- tetragonal MgZr3Co2 intermetallic (space group P4/mmm, tetragonal), (101) surface, film thickness 8.8 Å: r2SCAN magnetic moment per atom 0.41 μB per atom
- monoclinic CsVAs2S7 (space group C2, monoclinic): TM magnetic moment per atom 0.18 μB per atom
- tetragonal Fe3Pt2Ni5 intermetallic (space group P4/mmm, tetragonal), (110) surface, film thickness 3.7 Å: r2SCAN magnetic moment per atom 1.47 μB per atom
- Co3Pt (space group I4/mmm): HSEsol magnetic moment per atom 1.58 μB per atom
- orthorhombic calcium magnesium iron oxide CaMgFe6O10 (space group Amm2, orthorhombic): HLE17 magnetic moment per atom 1.56 μB per atom
- hexagonal thallium cobalt chloride TlCoCl3 (space group P6_3/mmc, hexagonal): PBEsol magnetic moment per atom 0.60 μB per atom
- Fe3CoNi (space group P4mm), (110) surface, 5.2 Å film: vdW-DF-C09 magnetic moment per atom 2.10 μB per atom
- orthorhombic potassium rubidium cobalt selenide KRbCo4Se4 (space group Cmmm, orthorhombic): HSE06 magnetic moment per atom 1.00 μB per atom
- tetragonal Co3NiAg2Al6 intermetallic (space group I4mm, tetragonal): PBEsol+SOC magnetic moment per atom 0.08 μB per atom
- tetragonal cerium titanium germanide CeTiGe (space group P4/nmm, tetragonal), (001) surface, film thickness 15.5 Å: PBEsol magnetic moment per atom 0.07 μB per atom
- tetragonal PuIn intermetallic (space group P4/mmm, tetragonal): r2SCAN magnetic moment per atom 2.93 μB per atom
- BaSr2Fe2O6 (space group I4/mmm): LDA (remark: not the ground state) magnetic moment per atom 0.77 μB per atom